With r2SCAN meta-GGA, we obtain for Pt3Se4 (Fd-3m) an unscreened Drude plasma energy of 2.24 eV, a lowest plasmon frequency of 20.34 eV, an opaque-surface solar absorptance α_sol of 47 %, a luminous transmittance of a 10 nm thick film of 23 % and an avg. Im ε_inter for λ from 800 to 2500 nm of 24.
Calculations on NiAu2Zn4 (I4/mmm) with r2SCAN meta-GGA yield an unscreened Drude plasma energy of 7.53 eV, a lowest of the three principal unscreened plasma energies of 7.29 eV, a plasmonic figure of merit −ε′/ε″ at 633 nm of 1.2, an opaque-surface solar absorptance α_sol of 24 %, a luminous transmittance of a 10 nm thick film of 36 % and a spectral extent of optical hyperbolicity of 0.00 eV.
With r2SCAN meta-GGA, we obtain for VMo11 (Immm) an unscreened Drude plasma energy of 7.27 eV, a lowest of the three principal unscreened plasma energies of 6.98 eV, a lowest plasmon frequency of 11.17 eV, a plasmonic figure of merit −ε′/ε″ at 633 nm of 0.02, an opaque-surface solar absorptance α_sol of 34 % and a luminous transmittance of a 10 nm thick film of 14 %.
Calculations on Ca3PdSn3Ge2 (P-62m) with r2SCAN meta-GGA yield an unscreened Drude plasma energy of 4.30 eV, a lowest of the three principal unscreened plasma energies of 3.57 eV, a lowest plasmon frequency of 13.16 eV, a plasmonic figure of merit −ε′/ε″ at 633 nm of 0.12, an opaque-surface solar absorptance α_sol of 43 % and a luminous transmittance of a 10 nm thick film of 24 %.
With r2SCAN meta-GGA, we obtain for Sr2CuZn3Ge4 (P-4m2) an unscreened Drude plasma energy of 4.20 eV, a lowest of the three principal unscreened plasma energies of 3.07 eV, a lowest plasmon frequency of 13.74 eV, an opaque-surface solar absorptance α_sol of 42 %, a luminous transmittance of a 10 nm thick film of 29 % and a spectral extent of optical hyperbolicity of 0.44 eV.
Calculations on CaPt5Sb2 (Immm) with r2SCAN meta-GGA yield an unscreened Drude plasma energy of 3.61 eV, a lowest of the three principal unscreened plasma energies of 3.47 eV, a lowest plasmon frequency of 13.76 eV, a plasmonic figure of merit −ε′/ε″ at 633 nm of 0.23, an opaque-surface solar absorptance α_sol of 42 % and a luminous transmittance of a 10 nm thick film of 28 %.
Calculations on LaNi2B2C (I4/mmm) with r2SCAN meta-GGA yield an unscreened Drude plasma energy of 4.57 eV, a lowest of the three principal unscreened plasma energies of 3.81 eV, a lowest plasmon frequency of 13.89 eV, an opaque-surface solar absorptance α_sol of 47 %, a luminous transmittance of a 10 nm thick film of 19 % and a spectral extent of optical hyperbolicity of 0.23 eV.
With r2SCAN meta-GGA, we obtain for Mg5NiAu6 (Immm) an unscreened Drude plasma energy of 6.34 eV, a lowest of the three principal unscreened plasma energies of 6.08 eV, a plasmonic figure of merit −ε′/ε″ at 633 nm of 1.1, an opaque-surface solar absorptance α_sol of 22 %, a luminous transmittance of a 10 nm thick film of 21 % and a spectral extent of optical hyperbolicity of 0.00 eV.
Calculations on SmZnGa (P63/mmc) with r2SCAN meta-GGA yield an unscreened Drude plasma energy of 3.52 eV, a lowest of the three principal unscreened plasma energies of 2.28 eV, a lowest plasmon frequency of 13.48 eV, a plasmonic figure of merit −ε′/ε″ at 633 nm of 0.14, an opaque-surface solar absorptance α_sol of 46 % and a luminous transmittance of a 10 nm thick film of 39 %.
With r2SCAN meta-GGA, we obtain for YMg2Sn2 (Cmcm) an unscreened Drude plasma energy of 4.38 eV, a lowest of the three principal unscreened plasma energies of 3.48 eV, a lowest plasmon frequency of 13.33 eV, a plasmonic figure of merit −ε′/ε″ at 633 nm of 0.13, an opaque-surface solar absorptance α_sol of 35 % and a luminous transmittance of a 10 nm thick film of 18 %.
Calculations on Ti3Te (Pm-3m) with r2SCAN meta-GGA yield an unscreened Drude plasma energy of 2.99 eV, a lowest plasmon frequency of 17.75 eV, a plasmonic figure of merit −ε′/ε″ at 633 nm of 0.07, an opaque-surface solar absorptance α_sol of 42 %, a luminous transmittance of a 10 nm thick film of 22 % and an avg. Im ε_inter for λ from 800 to 2500 nm of 38.
Calculations on Ba3Pd2Au2Ge4 (Immm) with r2SCAN meta-GGA yield an unscreened Drude plasma energy of 2.90 eV, a lowest of the three principal unscreened plasma energies of 2.11 eV, a lowest plasmon frequency of 11.50 eV, a plasmonic figure of merit −ε′/ε″ at 633 nm of 0.46, an opaque-surface solar absorptance α_sol of 50 % and a luminous transmittance of a 10 nm thick film of 47 %.
Calculations on CrPt2Au (P4/mmm) with r2SCAN meta-GGA yield an unscreened Drude plasma energy of 5.12 eV, a lowest of the three principal unscreened plasma energies of 4.86 eV, a lowest plasmon frequency of 21.95 eV, an opaque-surface solar absorptance α_sol of 36 %, a luminous transmittance of a 10 nm thick film of 13 % and a spectral extent of optical hyperbolicity of 0.00 eV.
With r2SCAN+rVV10, we obtain for TlSn2Br6 (C2/m) an unscreened Drude plasma energy of 2.74 eV, a lowest of the three principal unscreened plasma energies of 0.13 eV, a lowest plasmon frequency of 2.22 eV, an interband absorption edge of 3.51 eV, a width of the transparent region above the plasmon frequency of 1.29 eV and an opaque-surface solar absorptance α_sol of 70 %.
With r2SCAN meta-GGA, we obtain for LaYRh2 (Amm2) an unscreened Drude plasma energy of 2.58 eV, a lowest of the three principal unscreened plasma energies of 2.08 eV, a lowest plasmon frequency of 10.45 eV, a plasmonic figure of merit −ε′/ε″ at 633 nm of 0.01, an opaque-surface solar absorptance α_sol of 41 % and a luminous transmittance of a 10 nm thick film of 19 %.
With r2SCAN meta-GGA, we obtain for YCoGa3Ge (I4mm) an unscreened Drude plasma energy of 3.44 eV, a lowest of the three principal unscreened plasma energies of 1.81 eV, a lowest plasmon frequency of 15.16 eV, an opaque-surface solar absorptance α_sol of 43 %, a luminous transmittance of a 10 nm thick film of 19 % and a spectral extent of optical hyperbolicity of 0.00 eV.
With r2SCAN meta-GGA, we obtain for Nb2V3B6 (Cmmm) an unscreened Drude plasma energy of 4.28 eV, a lowest of the three principal unscreened plasma energies of 3.86 eV, a lowest plasmon frequency of 23.04 eV, an opaque-surface solar absorptance α_sol of 43 %, a luminous transmittance of a 10 nm thick film of 22 % and a spectral extent of optical hyperbolicity of 0.00 eV.
Calculations on Mg2Rh3Sn (Cmmm) with r2SCAN meta-GGA yield an unscreened Drude plasma energy of 4.63 eV, a lowest of the three principal unscreened plasma energies of 4.55 eV, a lowest plasmon frequency of 17.36 eV, a plasmonic figure of merit −ε′/ε″ at 633 nm of 0.11, an opaque-surface solar absorptance α_sol of 43 % and a luminous transmittance of a 10 nm thick film of 26 %.
With r2SCAN meta-GGA, we obtain for Y12Rh6In (Im-3) an unscreened Drude plasma energy of 1.40 eV, a lowest plasmon frequency of 11.82 eV, a plasmonic figure of merit −ε′/ε″ at 633 nm of 0.01, an opaque-surface solar absorptance α_sol of 45 %, a luminous transmittance of a 10 nm thick film of 24 % and an avg. Im ε_inter for λ from 800 to 2500 nm of 34.
Calculations on CaAuGa2 (Cmcm) with r2SCAN meta-GGA yield an unscreened Drude plasma energy of 5.00 eV, a lowest of the three principal unscreened plasma energies of 4.64 eV, a lowest plasmon frequency of 13.18 eV, a plasmonic figure of merit −ε′/ε″ at 633 nm of 0.14, an opaque-surface solar absorptance α_sol of 40 % and a luminous transmittance of a 10 nm thick film of 24 %.
Calculations on HoPdGa (Pnma) with r2SCAN meta-GGA yield an unscreened Drude plasma energy of 4.00 eV, a lowest of the three principal unscreened plasma energies of 3.20 eV, a lowest plasmon frequency of 13.59 eV, a plasmonic figure of merit −ε′/ε″ at 633 nm of 0.48, an opaque-surface solar absorptance α_sol of 39 % and a luminous transmittance of a 10 nm thick film of 36 %.
With r2SCAN meta-GGA, we obtain for Zr5Ir2Bi2 (Cmce) an unscreened Drude plasma energy of 2.31 eV, a lowest of the three principal unscreened plasma energies of 1.86 eV, a lowest plasmon frequency of 16.08 eV, an opaque-surface solar absorptance α_sol of 48 %, a luminous transmittance of a 10 nm thick film of 26 % and a spectral extent of optical hyperbolicity of 0.00 eV.
Calculations on Cu3Au4Ga (Cmmm) with r2SCAN meta-GGA yield an unscreened Drude plasma energy of 6.20 eV, a lowest of the three principal unscreened plasma energies of 5.40 eV, a plasmonic figure of merit −ε′/ε″ at 633 nm of 0.91, an opaque-surface solar absorptance α_sol of 26 %, a luminous transmittance of a 10 nm thick film of 29 % and a spectral extent of optical hyperbolicity of 0.00 eV.
With r2SCAN meta-GGA, we obtain for FeRuPtAl (F-43m) an unscreened Drude plasma energy of 4.33 eV, a lowest plasmon frequency of 19.67 eV, an opaque-surface solar absorptance α_sol of 47 %, a luminous transmittance of a 10 nm thick film of 17 % and an avg. Im ε_inter for λ from 800 to 2500 nm of 17.
With r2SCAN meta-GGA, we obtain for La2ScPd3Sn4 (P-4m2) an unscreened Drude plasma energy of 3.31 eV, a lowest of the three principal unscreened plasma energies of 1.48 eV, a lowest plasmon frequency of 12.79 eV, an opaque-surface solar absorptance α_sol of 47 %, a luminous transmittance of a 10 nm thick film of 29 % and a spectral extent of optical hyperbolicity of 0.00 eV.
Calculations on Hf4PtGa3 (Pmm2) with r2SCAN meta-GGA yield an unscreened Drude plasma energy of 3.26 eV, a lowest of the three principal unscreened plasma energies of 1.95 eV, a lowest plasmon frequency of 15.43 eV, a plasmonic figure of merit −ε′/ε″ at 633 nm of 0.05, an opaque-surface solar absorptance α_sol of 43 % and a luminous transmittance of a 10 nm thick film of 30 %.
Calculations on La12AgAl3 (P4/mmm) with r2SCAN meta-GGA yield an unscreened Drude plasma energy of 3.29 eV, a lowest of the three principal unscreened plasma energies of 2.88 eV, a lowest plasmon frequency of 10.08 eV, a plasmonic figure of merit −ε′/ε″ at 633 nm of 0.54, an opaque-surface solar absorptance α_sol of 31 % and a luminous transmittance of a 10 nm thick film of 19 %.
With r2SCAN meta-GGA, we obtain for ZrAu6Al2 (P-3m1) an unscreened Drude plasma energy of 4.73 eV, a lowest of the three principal unscreened plasma energies of 3.59 eV, a lowest plasmon frequency of 12.02 eV, a plasmonic figure of merit −ε′/ε″ at 633 nm of 0.26, an opaque-surface solar absorptance α_sol of 38 % and a luminous transmittance of a 10 nm thick film of 29 %.
Calculations on La5PdZn4 (P4/mmm) with r2SCAN meta-GGA yield an unscreened Drude plasma energy of 3.76 eV, a lowest of the three principal unscreened plasma energies of 3.03 eV, a lowest plasmon frequency of 11.55 eV, a plasmonic figure of merit −ε′/ε″ at 633 nm of 0.19, an opaque-surface solar absorptance α_sol of 38 % and a luminous transmittance of a 10 nm thick film of 23 %.
Calculations on TaRuRhIn (F-43m) with r2SCAN meta-GGA yield an unscreened Drude plasma energy of 2.66 eV, a lowest plasmon frequency of 14.72 eV, an opaque-surface solar absorptance α_sol of 50 %, a luminous transmittance of a 10 nm thick film of 19 % and an avg. Im ε_inter for λ from 800 to 2500 nm of 20.
With r2SCAN meta-GGA, we obtain for CaPd3 (R-3m) an unscreened Drude plasma energy of 3.26 eV, a lowest of the three principal unscreened plasma energies of 2.56 eV, a lowest plasmon frequency of 8.82 eV, a plasmonic figure of merit −ε′/ε″ at 633 nm of 0.46, an opaque-surface solar absorptance α_sol of 38 % and a luminous transmittance of a 10 nm thick film of 28 %.
Calculations on SrNi4P3 (P4/mmm) with r2SCAN meta-GGA yield an unscreened Drude plasma energy of 4.64 eV, a lowest of the three principal unscreened plasma energies of 1.96 eV, a lowest plasmon frequency of 17.11 eV, a plasmonic figure of merit −ε′/ε″ at 633 nm of 0.72, an opaque-surface solar absorptance α_sol of 39 % and a luminous transmittance of a 10 nm thick film of 46 %.